Simulation summary

When Ru2PtAg in P3m1 (-3% biaxial strain parallel to (0001)) is calculated with GGA-PBE, the DOS near E_F (about ±0.4 eV) is 0.675 states/eV per atom. When Ti2Nb3CrN6 in P3m1 (-2% [11-20] uniaxial strain) is calculated with WC, the DOS near E_F (about ±0.4 eV) is 0.413 states/eV per atom, the spin polarisation in the vicinity of the Fermi level is -1.22 % and the maximum local spin moment is 2.174 μ_B.